| crystal | space group | functional | computed E_gap [eV] |
|---|---|---|---|
| ZrTa2O6 | P21/c | HSE06 hybrid DFT | 1.28 |